DFT results

At the PET-OMat-S (machine-learned potential) level, Ru2Ir5Co5 [P3m1] (-2.25% biaxial strain in the (0001) plane, other dimensions held) shows a strain-induced change in total energy of 26.46 meV atom⁻¹ and an average in-plane stress (σ_xx + σ_yy)/2 (tensile > 0) of -15.08 GPa.

According to PET-OMAD-S (machine-learned potential), ordered CdSe0.4Te0.6 [R3m] (+2.25% shear strain between [1-100] and [11-20]) has a strain-induced change in total energy of 0.752 meV atom⁻¹ and a tangential stress of 0.351 GPa.

According to rigid-ion Morse (force field), MgZn5O6 [P3m1] (+1.5% biaxial strain in the (10-10) plane) has a strain-induced change in total energy of 2.489 meV atom⁻¹ and an average in-plane stress (σ_xx + σ_yy)/2 (tensile > 0) of 2.302 GPa.

At the PET-OMat-S (machine-learned potential) level, LaAsP2 [C2/m] (-1.5% biaxial strain in the (010) plane) shows a strain-induced change in total energy of 3.599 meV atom⁻¹ and an average in-plane stress (σ_xx + σ_yy)/2 (tensile > 0) of -1.804 GPa.

At the DFT-PBEsol level, wurtzite LiF [P63mc] (+2% biaxial strain in the (11-20) plane, other dimensions held) shows a strain-induced change in total energy of 1.753 meV atom⁻¹ and an average in-plane stress (σ_xx + σ_yy)/2 (tensile > 0) of 2.243 GPa.

According to MACE-MPA-0 (machine-learned potential), BaSr2Ru3O9 [P4/mmm] (+1.6% biaxial strain in the (100) plane, other dimensions held) has a strain-induced change in total energy of 7.058 meV atom⁻¹ and an average in-plane stress (σ_xx + σ_yy)/2 (tensile > 0) of 5.243 GPa.

According to PET-OMat-S (machine-learned potential), CsCl-type ErZn (-1% uniaxial strain along [110]) has a strain-induced change in total energy of 0.618 meV atom⁻¹ and a σ (uniaxial, tension positive) of -0.884 GPa.

At the MACE-MPA-0 (machine-learned potential) level, Ge5Si2C [P3m1] (+3% uniaxial strain along [11-20]) shows a strain-induced change in total energy of 5.462 meV atom⁻¹ and a σ (uniaxial, tension positive) of 2.970 GPa.

According to SevenNet-0 (machine-learned potential), rock-salt InN [Fm-3m] (+0.75% biaxial strain in the (001) plane) has a strain-induced change in total energy of 0.972 meV atom⁻¹ and an average in-plane stress (σ_xx + σ_yy)/2 (tensile > 0) of 1.565 GPa.

At the DFT-PBEsol level, 6H-ZnS [P63mc] (+0.8% biaxial strain in the (0001) plane) shows a strain-induced change in total energy of 1.042 meV atom⁻¹ and an average in-plane stress (σ_xx + σ_yy)/2 (tensile > 0) of 1.222 GPa.

At the PET-OMat-S (machine-learned potential) level, CdZn2O3 [Cm] (+2% uniaxial strain along [010]) shows a strain-induced change in total energy of 1.592 meV atom⁻¹ and a σ (uniaxial, tension positive) of 1.810 GPa.

At the PET-MAD-S 1.6 (machine-learned potential) level, NbMoN2 [P-3m1] (+2% biaxial strain in the (10-10) plane, other dimensions held) shows a strain-induced change in total energy of 18.88 meV atom⁻¹ and an average in-plane stress (σ_xx + σ_yy)/2 (tensile > 0) of 14.21 GPa.

At the PET-OMat-S (machine-learned potential) level, Ti3PtSi4 [Pm] (+1.5% uniaxial strain along [010]) shows a strain-induced change in total energy of 1.289 meV atom⁻¹ and a σ (uniaxial, tension positive) of 1.749 GPa.

At the MACE-MPA-0 (machine-learned potential) level, HfZrGe2O8 [I-4] (-1.5% uniaxial strain along [110]) shows a strain-induced change in total energy of 2.066 meV atom⁻¹ and a σ (uniaxial, tension positive) of -4.052 GPa.

According to DFT-PBEsol, SrCa2F6 [I4/mmm] (-1.5% uniaxial strain along [100]) has a strain-induced change in total energy of 1.088 meV atom⁻¹ and a σ (uniaxial, tension positive) of -1.377 GPa.

At the PET-OMAD-S (machine-learned potential) level, ordered Hg0.75Zn0.25Te [P-4m2] (+1.2% biaxial strain in the (001) plane) shows a strain-induced change in total energy of 1.203 meV atom⁻¹ and an average in-plane stress (σ_xx + σ_yy)/2 (tensile > 0) of 0.474 GPa.

According to SevenNet-l3i5 (machine-learned potential), Ba2SrTi3O9 [Cmmm] (+0.8% uniaxial strain along [100]) has a strain-induced change in total energy of 0.639 meV atom⁻¹ and a σ (uniaxial, tension positive) of 1.989 GPa.

At the MACE-MPA-0 (machine-learned potential) level, ordered Sn0.5Ge0.25Si0.25 [P-4m2] (+1% biaxial strain in the (001) plane) shows a strain-induced change in total energy of 1.242 meV atom⁻¹ and an average in-plane stress (σ_xx + σ_yy)/2 (tensile > 0) of 0.710 GPa.

At the DFT-PBEsol level, ordered Ga1.5Al0.5O3 [R3] (+2.4% uniaxial strain along [11-20]) shows a strain-induced change in total energy of 4.921 meV atom⁻¹ and a σ (uniaxial, tension positive) of 7.212 GPa.

According to DFT-PBEsol, a 2D slab of HfS2 (+3% biaxial strain in its plane) has a strain-induced change in total energy of 20.14 meV atom⁻¹ and a mean normal membrane stress (tension positive) of 2.710 N/m.

According to PET-MAD-S 1.6 (machine-learned potential), PbGe5 [C2/m] (+3% uniaxial strain along [100]) has a strain-induced change in total energy of 5.169 meV atom⁻¹ and a σ (uniaxial, tension positive) of 2.126 GPa.

According to DFT-PBE, Fe3PdN [Pm-3m] (+2.4% biaxial strain in the (001) plane) (remark: doubtful) has a strain-induced change in total energy of 12.93 meV atom⁻¹.

According to PET-OMat-S (machine-learned potential), Pb3Se2Te [C2/m] (+1% biaxial strain in the (001) plane) has a strain-induced change in total energy of 1.309 meV atom⁻¹ and an average in-plane stress (σ_xx + σ_yy)/2 (tensile > 0) of 0.641 GPa.

At the PET-OMat-S (machine-learned potential) level, Ru2Co2Cu3Al7 [P4mm] (+1.6% biaxial strain in the (001) plane) shows a strain-induced change in total energy of 3.886 meV atom⁻¹ and an average in-plane stress (σ_xx + σ_yy)/2 (tensile > 0) of 3.124 GPa.